DFT results

compound & space group & functional & atomic volume [Å^3/atom] \\
\hline
LaCuBeSi2 & I-4m2 & r2SCAN & 16.5 \\
gallium antimonate & Cmmm, No. 65 & r²SCAN+rVV10 & 10.7 \\
CrB-type ScSi & Cmcm & r²SCAN+rVV10 & 18.0 \\
SnMoO4 & P2_13, No. 198 & r²SCAN+rVV10 & 15.6 \\
CsMgH3 & R-3m, No. 166 & r2SCAN & 16.6 \\
bismuth arsenide & R3m, No. 160 & vdW-DF-cx & 27.4 \\
Hg2Zn2(SO4)3 & C2/c, No. 15 & r²SCAN+rVV10 & 13.1 \\
SrCa2Pd & Cmcm, No. 63 & PBEsol & 32.2 \\